{"compound": "ZnRb₂CsCl₅", "space_group": "I4/mcm, No. 140", "method": "HSE06", "calculated bandgap [eV]": 5.74}
{"compound": "C₁₀H₁₀Br₆CuN₂", "space_group": "P-1, No. 2", "method": "HSE06", "calculated bandgap [eV]": 2.18}
{"compound": "double perovskite RhCuLa₂O₆", "method": "HSE06", "calculated bandgap [eV]": 0.62}
{"compound": "Rh₂CoSe₄", "space_group": "C2/m, No. 12", "method": "HSE06", "calculated bandgap [eV]": 0.45}
{"compound": "Na₂NiV₂O₄F₆·2H₂O", "space_group": "P2₁/c, No. 14", "method": "HSE06", "calculated bandgap [eV]": 4.13}
{"compound": "C5H8N2O5", "space_group": "P-1", "method": "HSE06", "calculated bandgap [eV]": 5.94}
{"compound": "AlMoV₂", "space_group": "P4₂/mmc, No. 131", "method": "r2SCAN", "calculated bandgap [eV]": 0.00}
{"compound": "Zn₂MgK₂Se₄", "space_group": "C2/m, No. 12", "method": "HSE06", "calculated bandgap [eV]": 2.95}
{"compound": "C14H40Si6", "space_group": "P-1", "method": "HSE06", "calculated bandgap [eV]": 6.06}
{"compound": "Cu(CO)(HSO₄)", "space_group": "P2₁/c, No. 14", "method": "HSE06", "calculated bandgap [eV]": 5.07}
{"compound": "Ga₂BaSi₂", "space_group": "Pnma, No. 62", "method": "HSE06", "calculated bandgap [eV]": 0.00}
{"compound": "Hf6CoRu5", "space_group": "Immm", "method": "r2SCAN", "calculated bandgap [eV]": 0.00}
{"compound": "PdNi₃Ca₂Ge₄", "space_group": "P-4m2, No. 115", "method": "r2SCAN", "calculated bandgap [eV]": 0.00}
{"compound": "FeBrCl₅", "space_group": "C2, No. 5", "method": "HSE06", "calculated bandgap [eV]": 0.50}
{"compound": "In₂Tl₃RbBr₆", "space_group": "C2/m, No. 12", "method": "r²SCAN+rVV10", "calculated bandgap [eV]": 2.20}
{"compound": "Ga₂Au₃Rb", "space_group": "Pnma, No. 62", "method": "r2SCAN", "calculated bandgap [eV]": 0.00}
{"compound": "SnPd₄Te", "space_group": "Cmcm, No. 63", "method": "HSE06", "calculated bandgap [eV]": 0.00}
{"compound": "C₁₂H₁₁N₃O₃", "space_group": "P-1, No. 2", "method": "HSE06", "calculated bandgap [eV]": 2.84}
{"compound": "Ba4PHS2", "space_group": "Imma", "method": "HSE06", "calculated bandgap [eV]": 1.36}
{"compound": "K3NaMg2F9", "space_group": "P-3m1", "method": "HSE06", "calculated bandgap [eV]": 0.00}
{"compound": "Fe₅WP₆O₂₄", "space_group": "P1, No. 1", "method": "HSE06", "calculated bandgap [eV]": 1.93}
{"compound": "RbClO₄", "space_group": "Pnma, No. 62", "method": "HSE06", "calculated bandgap [eV]": 7.86}
{"compound": "Pt₄PdY", "space_group": "F-43m, No. 216", "method": "r2SCAN", "calculated bandgap [eV]": 0.00}
{"compound": "C8H6CdClN3O3S", "space_group": "P21", "method": "HSE06", "calculated bandgap [eV]": 5.27}